DFT results

Task: estimate the r²SCAN+D3(BJ) result for Pb2TiRuO6 (space group Pm) (remark: doubtful: the gap is so narrow that the bands may be inverted).
Answer: hole mass (harmonic mean over directions) 1.985 m_e

Q: What does GGA-PBEsol give for Te substituting for As in CsMg4P2As (space group P4/mmm) (1 in 4)?
A: The substitution energy is 0.91 eV.

Task: estimate the GGA-PBEsol result for SrLi₂AlSe₄ (space group I222, No. 23).
Answer: lattice constant a 6.944 Å, lattice constant b 6.947 Å, lattice constant c 7.668 Å, density 3.989 g/cm³, mean distance to the nearest neighbour 2.530 Å and mean distance from Li to its 5 nearest neighbours 2.828 Å

Q: What does r²SCAN give for the (101) surface of AuAlS2 (space group P42/m) (12.5 Å film)?
A: The ionization potential is 6.48 eV.

Q: What does HSE give for a Ga_Si center (next to 3 Ge, 3 Mo, 2 Si and 1 Ta) in TaMo₃Ge₄Si₄ (space group Pm, No. 6) (with 25% gallium)?
A: The density of states within about 0.4 eV of the Fermi level is 0.283 states/eV per atom.

Task: estimate the r²SCAN result for the (11-20) surface of MoCo3Si5 (space group P3m1) (5.7 Å film).
Answer: density of states within about 0.2 eV of the Fermi level 0.520 states/eV per atom

Q: What does GGA-PBEsol give for a Pb_Ba center in ordered Ba₀.₂₅Sr₀.₇₅O (space group Cmmm, No. 65) (1/4 substitution)?
A: The substitution energy is 2.82 eV.

Q: What does GGA-PBEsol give for a neutral V_Ca center in Ca₂RhIn₃ (space group P6₃/mmc, No. 194) (36-atom host supercell)?
A: The density of states within about 0.4 eV of the Fermi level is 0.542 states/eV per atom.

Task: estimate the HSE result for LaNiBi (space group F4̄3m, No. 216).
Answer: electron effective mass 0.43 m_e

Q: What does r²SCAN give for LaY₂AlC (space group P2/m, No. 10)?
A: The density of states within about 0.4 eV of the Fermi level is 0.464 states/eV per atom.

Q: What does GGA-PBEsol give for a (010)-oriented surface of ordered W₀.₅Mo₀.₅ (space group Cmme, No. 67) (film thickness 8.9 Å)?
A: The work function is 4.80 eV.

Q: What does r²SCAN give for Lu₃AlN (space group Pm3̄m, No. 221) (remark: doubtful: two programs disagree under PBEsol)?
A: The extinction coefficient at 589 nm is 3.094.

Task: estimate the GGA-PBEsol result for an Ir_Sb center in famatinite-type Cu₃SbSe₄ (1/4 substitution).
Answer: density of states within about 0.4 eV of the Fermi level 0.402 states/eV per atom

Task: estimate the SevenNet-l3i5 (machine-learned potential) result for an In_Ga center (next to 2 As, 1 P and 1 Sb) in Ga₆PAs₃Sb₂ (space group C2, No. 5) (1/24 substitution).
Answer: substitution energy 0.17 eV

Task: estimate the HSE result for Pd4S (space group P-421c).
Answer: computed band gap 0.00 eV

Task: estimate the optB86b-vdW result for Co₂PtAl₃ (space group P4/mmm, No. 123) (remark: doubtful: it includes the strain energy of another functional's geometry).
Answer: formation energy -0.71 eV/atom

Task: estimate the PBEsol+DMFT result for Cs₂MnBr₆ (space group Fm3̄m, No. 225).
Answer: largest lasting moment of a d shell in the paramagnet 3.440 μB and largest instantaneous moment of a d shell 3.641 μB

Task: estimate the r²SCAN result for a (112̄0)-oriented surface of KVSe₂ (space group P6₃/mmc, No. 194) (film thickness 5.2 Å) (remark: doubtful: the cells may differ in a second way, such as a distortion that only some of them made, so their differences needn't come from the stated change).
Answer: electron affinity 3.47 eV

Q: What does HSE give for Zr₈Zn₇Cu (space group Cmmm, No. 65) (pair arrangement: intermediate)?
A: The density of states within about 0.4 eV of the Fermi level is 0.472 states/eV per atom.

Task: estimate the GGA-PBEsol result for a neutral V_Te center (site 4 of 4) in ordered In₀.₈₇₅Ga₀.₁₂₅Te (space group C2, No. 5) (32-atom supercell, elemental reference states).
Answer: formation energy 1.44 eV

Q: What does HSE give for an As_N center in Sr₂RhPtN (space group P4/mmm, No. 123) (1/6 substitution)?
A: The density of states within about 0.4 eV of the Fermi level is 0.238 states/eV per atom.

Task: estimate the PET-OMat-S (machine-learned potential) result for a Ru_Cu center in spinel GeCu₂O₄ (1/8 substitution) (remark: doubtful: it relaxed to a cell whose proportions differ from the given one's by over 8%).
Answer: substitution energy 0.96 eV

Q: What does PET-OMat-S (machine-learned potential) give for Fe₁₃In₃ (space group Amm2, No. 38)?
A: The bulk modulus is 122 GPa.

Q: What does GGA-PBEsol give for a Co_Ge center in α-GeTe (space group R3m, No. 160) (1/16 substitution) (remark: doubtful: the moment doesn't fit the electron count, so bands are partly filled on this k-mesh)?
A: The net spin moment of the cell is 1.75 μB and the largest spin moment on one atom is 1.348 μB.